First-principles data

TaMoSe3Te (space group Pmm2) by rVV10 -> near-Fermi-level density of states (DOS, window half-width ≈ 0.4 eV) 0.653 states/eV per atom, G_VRH 22.04 GPa, Young's modulus E in the Hill approximation 56.45 GPa, ν_H 0.280
Pd₃Ge₄ (space group R3̄m, rhombohedral) by HISS -> near-Fermi-level density of states (DOS, window half-width ≈ 0.4 eV) 0.294 states/eV per atom
CuMn₅S₈ (space group I4̄m2, tetragonal), substitutional Cd on the Mn site (4-fold site), 1 in 10 by r2SCAN -> near-Fermi-level density of states (DOS, window half-width ≈ 0.4 eV) 0.397 states/eV per atom, spin polarization near E_F 96.25 %, net magnetic moment of the simulation cell (spin only) 25 μB, maximum atom-resolved spin moment 4.061 μB
RuCo₃CuAl₃ (space group P4mm, tetragonal) by PBEsol -> near-Fermi-level density of states (DOS, window half-width ≈ 0.4 eV) 0.716 states/eV per atom, spin polarization near E_F -35.73 %, maximum atom-resolved spin moment 1.653 μB
Mg2ScCd (space group I4/mmm) by LDA -> near-Fermi-level density of states (DOS, window half-width ≈ 0.4 eV) 0.551 states/eV per atom
PdFe₅Pt (space group Cm, monoclinic) by r2SCAN -> near-Fermi-level density of states (DOS, window half-width ≈ 0.4 eV) 0.626 states/eV per atom, spin polarization near E_F -61.26 %, maximum atom-resolved spin moment 2.979 μB
V2O3 (space group C2/m) by AM05 -> near-Fermi-level density of states (DOS, window half-width ≈ 0.4 eV) 0.648 states/eV per atom
PdAu₃Cu₂In₃ (space group P6̄2m, hexagonal), neutral interstitial B atom, 27-atom cell by HSE06 -> near-Fermi-level density of states (DOS, window half-width ≈ 0.4 eV) 0.234 states/eV per atom
Ba₂PtNi (space group R3m, rhombohedral), neutral interstitial H atom, 28-atom cell by r2SCAN -> near-Fermi-level density of states (DOS, window half-width ≈ 0.4 eV) 0.693 states/eV per atom, spin polarization near E_F -6.88 %, maximum atom-resolved spin moment 0.457 μB
Ca2Pd2Sn3Ge (space group Cm) by SOGGA -> near-Fermi-level density of states (DOS, window half-width ≈ 0.4 eV) 0.368 states/eV per atom
FeCo₇ (space group P6̄m2, hexagonal) by PBEsol (remark: doubtful: the cell isn't fully relaxed) -> near-Fermi-level density of states (DOS, window half-width ≈ 0.4 eV) 1.161 states/eV per atom, spin polarization near E_F -28.76 %, maximum atom-resolved spin moment 2.138 μB
Fe₃Pt (space group Pm3̄n, cubic), substitutional Al on the Fe site, 1 in 24 by r2SCAN -> near-Fermi-level density of states (DOS, window half-width ≈ 0.4 eV) 0.506 states/eV per atom, spin polarization near E_F -44.26 %, net magnetic moment of the simulation cell (spin only) 69.96 μB, maximum atom-resolved spin moment 3.071 μB